Computed values

With HSE06, we obtain for lead tin oxide (Pb3SnO) [Pm-3m] a K0 of 59 GPa.

With PET-MAD-S 1.6 (machine-learned potential), we obtain for cesium gold hydride (CsAuH2) [R-3m] (remark: doubtful: it relaxed to a cell whose proportions differ from the given one's by over 8%) a K0 of 11 GPa.

Calculations on B2Al2PAs3 [Cm] with PET-OMat-S+D3(BJ) (machine-learned potential) yield a K0 of 90 GPa.

Calculations on indium gallium antimonide (In3GaSb4) [P-4m2] with PBEsol yield a K0 of 45 GPa.

With PET-MAD-S 1.6 (machine-learned potential), we obtain for Ca3Ag2Al [Cmmm] a K0 of 42 GPa.

With PET-OMAD-S (machine-learned potential), we obtain for Ge13C [I-4m2] a K0 of 73 GPa.

Calculations on Zr4In3 [P6/mmm] with MACE-MPA-0 (machine-learned potential) yield a K0 of 90 GPa.

Calculations on tin indium nitride (Sn3InN) [Pm-3m] with PBEsol yield a K0 of 68 GPa.